Computed values

Mn2InPaO6 in R3 was studied in r²SCAN+U, where its N_v at room temperature equals 3.7e+20 per cm³, its separation of the two highest valence bands in the VBM spin channel equals 0.08 eV and its depth of the opposite-spin valence-band top below the VBM equals 0.10 eV.